First-principles data

AgNbWO6 [P-31c] by r²SCAN => electron effective mass m* 2.20 mₑ
SrMg30FeO32 [P4/mmm] by r2SCAN+U => electron effective mass m* 0.38 mₑ
Rb2KAsO4 [I-42m] by r²SCAN => electron effective mass m* 0.46 mₑ
Fe2HfGe [Fm-3m] by r²SCAN => electron effective mass m* 1.80 mₑ
RbAuI3 [C2/m] by r2SCAN+rVV10 => electron effective mass m* 0.24 mₑ
NiP4O11 [P-1] by r2SCAN+U => electron effective mass m* 12.00 mₑ
Rb2NpO2Br4 [C2/m] by r2SCAN+rVV10 => electron effective mass m* 44.00 mₑ
Ra2NpO2(PO4)2 [C2/m] by r²SCAN => electron effective mass m* 8.20 mₑ
K4ReO5 [I4] by r²SCAN => electron effective mass m* 6.90 mₑ
CaSn2O2(PO4)2 [Fddd] by r²SCAN => electron effective mass m* 0.45 mₑ
Cs3Ge2Cl9 [P3m1] by r2SCAN+rVV10 => electron effective mass m* 1.50 mₑ
RbScCr2O8 [Pnma] by r²SCAN => electron effective mass m* 4.40 mₑ
Rb2SrThS4 [P2/m] by r2SCAN+rVV10 => electron effective mass m* 0.79 mₑ
C17H11N5O2 [P-1] by r2SCAN+rVV10 => electron effective mass m* 5.60 mₑ
NbVO4 [I41/a] by r2SCAN+U => electron effective mass m* 2.00 mₑ
Cs2KMn2Br7 [I4/mmm] by r2SCAN+U+rVV10 => electron effective mass m* 0.43 mₑ
NaLiZn2Br6 [C2/c] by r2SCAN+rVV10 => electron effective mass m* 0.39 mₑ
CaMnOSe [Pnma] by r²SCAN => electron effective mass m* 0.58 mₑ
C12H12CdCl2N2O2 [P-1] by r2SCAN+rVV10 => electron effective mass m* 2.70 mₑ
NH4CuWSe4 [P1] by r2SCAN+rVV10 => electron effective mass m* 2.10 mₑ
La2Ag2Ti3O10 [I4/mmm] by r²SCAN => electron effective mass m* 0.66 mₑ
MgCrF4 [C2/c] by r2SCAN+U => electron effective mass m* 6.90 mₑ
Ca5GaCl5 [C2/m] by r2SCAN+rVV10 => electron effective mass m* 0.52 mₑ
C14H10Cl3NO4 [C2] by r2SCAN+rVV10 => electron effective mass m* 26.00 mₑ